amorphous GeTeSe₂ by r²SCAN+rVV10 (remark: a learned potential made the glass; this method failed its lab check; its conductivities tend to be low) => AF thermal conductivity at 300 K 0.130 W/(m K), thermal diffusivity coefficient at 300 K 0.106 mm²/s
amorphous Hf–Mg–La–O (27.3 at.% Hf, 6.8 at.% Mg, 1.8 at.% La and 64.1 at.% O) by r²SCAN+rVV10 (remark: a learned potential made the glass) => mass density 8.51 g/cm^3
amorphous GeTeSe (atomic ratio Ge:Te:Se = 14:39:47) by r²SCAN with HSE06's shift (remark: a learned potential made the glass; this method failed a lab check: Tauc gap, between like materials) => calculated Tauc gap 0.979 eV
amorphous SiN:H (58 at.% Si, 30 at.% N and 12 at.% H, ρ = 2.165 g/cm³) by r²SCAN+rVV10 (remark: a learned potential made the glass) => harmonic lattice specific heat CV at 500 K 0.972 J/(g K), harmonic lattice specific heat CV at 600 K 1.03 J/(g K)
amorphous In18Te70Se12 by r²SCAN with HSE06's shift (remark: a learned potential made the glass) => n (λ = 1550 nm) 4.468
amorphous Zn–Si–W–O (19 at.% Zn, 11.2 at.% Si, 7.1 at.% W and 62.7 at.% O) by r²SCAN+rVV10 (remark: a learned potential made the glass; this method failed its lab check; its conductivities tend to be low) => AF thermal conductivity at 300 K 0.561 W/(m K), thermal diffusivity coefficient at 300 K 0.258 mm²/s
amorphous Ta45Te55 oxide by r²SCAN+rVV10 (remark: a learned potential made the glass) => harmonic lattice specific heat CV at 100 K 0.152 J/(g K), harmonic lattice specific heat CV at 150 K 0.215 J/(g K), harmonic lattice specific heat CV at 200 K 0.263 J/(g K), harmonic lattice specific heat CV at 250 K 0.299 J/(g K), harmonic lattice specific heat CV at 300 K 0.326 J/(g K), harmonic lattice specific heat CV at 400 K 0.362 J/(g K)
amorphous Si–La–O–N (30.8 at.% Si, 8.7 at.% La, 32.1 at.% O and 28.4 at.% N) by r²SCAN+rVV10 (remark: a learned potential made the glass) => harmonic lattice specific heat CV at 500 K 0.672 J/(g K), harmonic lattice specific heat CV at 600 K 0.713 J/(g K)